gaseous InMe(OEt) (name: ethoxo(methyl)indium) was studied in r2SCAN-D4//ωB97X-D3(BJ) (remark: not checked against measurements), where its vertical IP equals 7.36 eV, its adiabatic ionization energy (AIE) equals 6.47 eV, its VEA equals 1.22 eV, its adiabatic electron affinity (AEA) equals 1.65 eV and its vertical electron detachment energy of the anion equals 1.95 eV.
Within HSE06 on r2SCAN+rVV10 geometries, wz-ZnO with a cation-site Ca concentration of 8.33% (0 GPa, one Zn44Ca4O48 quasirandom supercell, lowest of the unconstrained ferroelectric switching paths found, 48 formula units) (remark: not checked against measurements) is found to have a ferroelectric switching barrier of 47.5 meV per formula unit.
the ALD surface step H2* + Cl* → HCl* + H* on Mo(110) with 8.9 nm⁻² of preadsorbed Cl (supercell area of 1.12 nm²) was studied in rev-vdW-DF2 (remark: this method missed its lab check on clean surfaces' barriers; the layer rearranges into a higher form than its reference, and a lower one may exist; the barrier may be too high, as the path starts above the reactants' lowest state), where its reverse barrier height, E_b,rev, from products at infinite separation on the surface equals 0.67 eV.
Ni on Ge's site in rutile GeO2 [P42/mnm] (in its lowest form at each charge) was studied in DFT-r2SCAN (remark: the supercell may bias an open shell's anisotropy; not checked against measurements), where its P_min (q = -2, E_F at VBM), lowest principal value of the elastic dipole tensor P_ij (P > 0 for expansion) equals 5.7 eV, its intermediate principal component of the defect elastic dipole in charge state -2, Fermi energy at the valence-band maximum, positive for a defect that expands the host equals 11.0 eV and its largest principal value of the elastic dipole tensor in charge state -2 with the Fermi level at the VBM (positive for lattice expansion) equals 12.9 eV.
Within DFT (LDA), a rutile cell of 8 TiO2 formula units in which germanium replaces 1 of the titanium atoms ((110) film, 0% biaxial strain, space group C2/m, ideal rutile axes with a ≤ b) (remark: not checked against measurements; for one orientation of the dopants) is found to have a unit cell parameter a of 4.533 angstrom, a cell length b of 4.533 angstrom, a c lattice parameter of 2.916 angstrom, a cell volume per formula unit of 29.95 Å³ and a maximum deviation from 90° of the angles between lattice vectors of 0.1 °.
Within RPBE//rev-vdW-DF2, SiHF* dissociation into SiH* and F* on Si-terminated C54 TiSi2(111) with 17.6 Si adatoms per nm² (supercell area of 1.36 nm²) (remark: not checked against measurements; the surface itself rearranges; the layer rearranges into a lower form than its reference; an adsorbed state may be short-lived; the layer has a lower arrangement that the search missed; the search may have missed a lower arrangement of the layer) is found to have a surface reaction energy ΔE, each adsorbate in its own cell of 0.38 eV.
One impact of a neutral 14.3 eV Xe atom on clean Pt(111) (incident angle 45° (0° = normal), undeflected path 0.89 Å from one Pt and 1.11 Å from a second, both in the top layer, sample at 0 K, depths referenced to the topmost host atom, negative outward) was studied in r2SCAN molecular dynamics (remark: one trajectory, not a mean), where its slab kinetic energy at 87.8 fs equals 2.63 eV, its slab kinetic energy at 95.7 fs equals 5.48 eV, its slab kinetic energy at 140.4 fs equals 4.09 eV, its slab kinetic energy at 182.4 fs equals 3.05 eV, its slab kinetic energy at 203.4 fs equals 3.45 eV and its slab kinetic energy at 245.5 fs equals 2.52 eV.
Within scalar-relativistic r2SCAN, an isolated pair of neutral Cs and Pt atoms (lowest electronic state found, the interaction energy over the bare nuclei's repulsion) (remark: not checked against measurements; lacks spin-orbit coupling, which matters here) is found to have a ratio of the interatomic potential to the unscreened nuclear Coulomb repulsion at 2 Å of 1.08e-06, a ratio of the interatomic potential to the unscreened nuclear Coulomb repulsion at 2.2 Å of -7.4e-05 and a ratio of the interatomic potential to the unscreened nuclear Coulomb repulsion at 2.4 Å of -0.000104.
Within DFT-PBEsol, the band of the Si-Si stretch of SiH2 bonded to Si (one mode per cell) at the reacting site after the step Si2H6(g) → Si2H5* + H* (at the two atoms of one dimer (bare Si and bare Si)) on clean (2 × 1) Si(001) surface (2.4 nm² surface cell) (remark: the product may have lower forms) is found to have a mean bond length ⟨r⟩ of the stretching bonds of 2.348 angstrom.
Within PBE0-D3(BJ), the gas-phase reaction MnI3 → MnI2 + I is found to have a Mn-I bond length to the leaving ligand in the reactant of 2.623 angstrom, a sum of Wiberg-Mayer bond orders to the leaving ligand of 0.45, a relaxed force constant of the dissociating bond of 71 N/m, a Bader charge of the leaving ligand in the reactant of -0.29 e and a ΔE_elec for dissociation into unrelaxed fragments of 137 kJ mol⁻¹.
The 24 Ga atoms in InGaZnO4 (amorphous, low density, 5.53 g/cm³) (pristine, quenched model 2) was studied in LAK on r2SCAN geometries (remark: such values missed their lab check; a learned potential made the glass), where its mean abs(C_Q) of Ga-71 over all sites equals 17.0 MHz, its ⁷¹Ga QCC C_Q (mean magnitude over the 18 atoms with oxygen coordination number 4) equals 16.7 MHz and its ⁷¹Ga QCC C_Q (mean magnitude over the 6 atoms with oxygen coordination number 5) equals 18.1 MHz.
Interstitial B in bixbyite In2O3 [Ia-3] (charge +3, no free-carrier scattering, 1e20 defects/cm³, 300 K, relaxation-time approximation) was studied in PBEsol (partly with r2SCAN force constants) + T-matrix and Boltzmann transport (remark: the same calculation in r2SCAN missed its lab check on dopants that give free carriers; the defect's scattering is probably a little low), where its frequency below which phonons carry 50% of the heat equals 1.2 THz and its phonon mean free path Λ corresponding to a normalized cumulative thermal conductivity of 50% equals 180 nm.
Within HSE06 (relaxed in HSE06), O interstitial in amorphous In-Ga-Zn-O (In:Ga:Zn = 1:1:2) (at a site where it rests at charge 0 as a peroxide ion, with O bonded to In at 2.17 Å, Zn at 2.25 Å, In at 2.31 Å, and O bonded to Zn at 1.95 Å, In at 2.12 Å) (remark: a learned potential made the glass; not checked against measurements, and a related check on crystals missed; the RPA puts such levels lower in energy; one site in one model) is found to have a trap depth E_c − E_t (2-/0) of 1.22 eV.
The reaction O-H* + Ru(tmm)(CO)3 → O-Ru(CO)3(tmm·H)* (Ru(tmm)(CO)3 = tricarbonyl(trimethylenemethane)ruthenium) on model Ru native oxide: disordered RuO2 overlayer on Ru(0001), 3.8 OH per nm² (surface cell area 1.57 nm²) was studied in rev-vdW-DF2//r2SCAN+rVV10 (remark: not checked against measurements; its electronic state is in doubt; one patch of a glass that a learned potential made), where its adsorbed-product state energy with respect to the isolated reactants equals -1.05 eV.
Within PBEsol ΔSCF on r2SCAN+rVV10 geometries, a surface Zr atom (bonded to 6 O, and to N of the adsorbate; 1.0 Å below the adsorbate-free surface's top heavy atom; one of 3 alike) beside the adsorbed product of the step Hf(NEtMe)4 → Hf(NEtMe)3* + NEtMe* on bare monoclinic ZrO2(-111) (coverage 0.75 per nm²) (remark: its lab check passed, but had no case like this; its calibration, in a metal, may not carry over; the product may have lower forms; less sure for a transition metal in a compound) is found to have a Zr 3d5/2 BE (vs. E_vac of the adsorbate-free surface, one-point calibration to experiment) of 186.33 eV.
the reaction COH* → CO* + H* on Ru(10-11) was studied in RPBE//rev-vdW-DF2, where its activation energy from the adsorbed reactant equals 1.04 eV.
Ge on La's site in hexagonal La2O3 [P-3m1] was studied in DFT-r2SCAN, where its nearest-neighbor Ge-O distance (charge state +1) equals 1.77 angstrom, its Ge dopant offset from the lattice site at q = +1 equals 0.76 angstrom, its nearest-neighbor Ge-O distance (charge state -1) equals 1.97 angstrom and its Ge dopant offset from the lattice site at q = -1 equals 0.11 angstrom.
Within HSE06 ΔSCF, a Si atom (bonded to 3 O at 1.60 to 1.85 Å and 1 C at 1.82 Å; 2.7 Å from the defect's centre; 0.6 Å into the amorphous SiO2 from the interface) at an O vacancy (charge +1; spin moment 1 μB; 0.6 Å into the amorphous SiO2 from the interface) in a stack of SiO2/4H-SiC(11-20) interface (remark: atoms' shifts narrowly missed their lab check; one small model of the interface; the mean of any spin-split line; the frozen core made Si's shifts 12% too large in test molecules; includes this model's interface dipole) is found to have a Si 2p binding energy shift with respect to the average in the interior of defect-free 4H-SiC of 2.95 eV.
free-standing TiO2 in the rutile structure (P42/mnm, (101) slab, thickness = 6 cation layers) (2×1 supercell, 1 NH3 adsorbed on each surface per 50 Å² cell) was studied in one-shot HSE06 on r2SCAN+rVV10 orbitals and geometries (remark: not checked against measurements; sensitive to the arrangement of H), where its ionisation potential shift relative to the clean slab (measured from the bulk valence band maximum, averaged over the two faces) equals -1.29 eV.
The reaction SiCl2(g) + Cl* → SiCl3* (insertion in a surface bond) at a surface Ge atom next to Si on Si(001)-(2×1):Cl (2.36 nm² supercell) was studied in ωB97M-V//r2SCAN+rVV10 with a CCSD(T) cluster correction (remark: not checked against measurements), where its ΔE_ads before reaction (negative if bound) equals -0.31 eV and its overall reaction energy, from the separated reactants to the product equals -2.03 eV.
NH2/NH-terminated β-Si3N4(10-10) with 4.5 NH2 nm⁻² and 4.5 NH nm⁻² was studied in PBEsol ΔSCF on r2SCAN+rVV10 geometries (remark: its lab check passed, but had no case like this), where its Si 2p3/2 core-electron binding energy (CEBE) in the slab interior at ~4 Å depth, referred to vacuum and anchored to one measured line equals 105.45 eV and its N 1s core-electron binding energy (CEBE) in the slab interior at ~4 Å depth, referred to vacuum and anchored to one measured line equals 401.47 eV.
An ordered monolayer of the thiol C8H18S (R-SH → RS* + ½ H2, R = octyl) on clean Ir(111) (coverage 5.24 molecules nm⁻², 1 per surface cell) was studied in BEEF-vdW on rev-vdW-DF2 geometries (remark: not checked against measurements; a thicker slab probably binds a little more strongly), where its ΔE_rxn per molecule (vs uncoated surface + gas, negative if favourable) equals -1.79 eV.
Within DFT-r2SCAN, Ru on Ag's site in Ag [Fm-3m] (remark: the same calculation in PBEsol missed its lab check) is found to have a principal value of the isotropic elastic dipole tensor, P (positive = expansive) of -1.8 eV.
Within scalar-relativistic LDA, an isolated Ge⁰–Sn⁰ atom pair (zero of energy at infinitely separated atoms, lowest electronic state obtained) (remark: not checked against measurements) is found to have an interaction energy at a separation of 1.3 Å of 41.04 eV, an interaction energy at a separation of 1.4 Å of 25.49 eV, an interaction energy at a separation of 1.5 Å of 15.40 eV, an interaction energy at a separation of 1.6 Å of 8.753 eV, an interaction energy at a separation of 1.8 Å of 1.484 eV and an interaction energy at a separation of 2 Å of -1.506 eV.
gaseous GeF4 (name: germanium tetrafluoride) was studied in CCSD(T)//ωB97X-D3(BJ), where its vertical IP equals 16.19 eV.
Within DD-RSH-CAM, O-site B in HfO2 [#29] (site 4a, local environment Hf: 3, O: 1, mean bond length at the site 2.21 Å) is found to have a trap level E_t − E_v (3-/-) of 5.33 eV and a trap depth E_c − E_t (3-/-) of 1.77 eV.
Within r2SCAN-D4//ωB97X-D3(BJ), gaseous BCl2(NEt2) (name: dichloro(diethylamino)borane) (remark: not checked against measurements) is found to have an adiabatic ionization energy (AIE) of 8.60 eV.
A Si atom (in C8H21N2Si; bonded to H and 2 N, and to Co of the surface) of reacted SiH2(NEt2)2 (split into C8H21N2Si (on Co and Si) and H (on Co)) on clean CoSi2(111) with the surface stacking sequence Si/Co/Si (adsorbate coverage of 0.91 per nm²) was studied in r2SCAN+rVV10 (remark: other products may be lower), where its d_Si-H equals 1.49 angstrom, its shortest Si–N bond equals 1.86 angstrom, its largest bond length d(Si–N) equals 1.87 angstrom, its Si–Co bond length to the surface equals 2.17 angstrom and its z coordinate relative to the highest non-hydrogen atom of the slab without adsorbate equals 1.6 angstrom.
Within r2SCAN on r2SCAN+rVV10 geometries, a C atom (in C2H3O; bonded to O and C, and to 3 Ta of the surface) of reacted acetic acid (split into C2H3O (on Ta) and OH (on Ta)) on bare Ta(110) (coverage 0.81 per nm²) (remark: other products may be lower) is found to have an atoms-in-molecules (AIM) charge on C in the ground state of -0.38 e, a C Bader charge (core-hole state, incl. hole charge) of -0.85 e and a number of electrons gained by the adsorbate on core-hole formation from Bader analysis, which overestimates the charge transfer of 0.84.
Within optB88-vdW//rev-vdW-DF2, an adlayer of MeCp on Hf/N-terminated HfN(100) (supercell area of 1.54 nm²) (remark: not checked against measurements; the program warned about an electronic state) is found to have an adlayer formation energy per adsorbate at 3.9/nm², with gaseous CH4 and H2 as reference states of 4.98 eV and an adlayer formation energy per adsorbate at 4.5/nm², with gaseous CH4 and H2 as reference states of 5.29 eV.
Within scalar-relativistic Hartree-Fock, an isolated pair of neutral Y and Hf atoms (lowest electronic state found, head-on collision, by centre-of-mass energy) (remark: not checked against measurements; lacks spin-orbit coupling, which matters here) is found to have a minimum approach distance at an energy of 1 eV of 2.309 angstrom, a minimum approach distance at an energy of 3 eV of 2.082 angstrom, a minimum approach distance at an energy of 10 eV of 1.770 angstrom, a minimum approach distance at an energy of 30 eV of 1.491 angstrom and a minimum approach distance at an energy of 100 eV of 1.191 angstrom.
hydroxylated α-Al2O3(0001), with 15.3 bridging OH per nm², after adsorbing 5.8 HCl per nm² (1.37 nm² cell) was studied in r2SCAN+rVV10 (remark: from a provisional projection), where its bond-averaged H-Cl ICOHP for added H atoms with Cl coordination number 1 equals -7.12 eV and its average covalent bond order ICOBI between H and Cl for newly added H bonded to 1 Cl equals 0.79.